Calculated properties

1. pristine Mo(110), surface Mo atom (bonded to H and 10 Mo, and to C and Si of the adsorbate; 0.1 Å above the adsorbate-free surface's top heavy atom; one of 2 alike) beside the adsorbed product of the step SiMe3(NMe2) → SiMe3* + NMe2*, at a coverage of 0.89/nm²: RPBE ΔSCF on r2SCAN+rVV10 geometries (remark: its lab check passed, but had no case like this; the product may have lower forms) Mo 3d5/2 core-level binding energy relative to E_F (calibrated against one experimental peak) 227.80 eV, Mo 3d5/2 chemical shift referenced to the substrate's own Mo 3d5/2 line -0.10 eV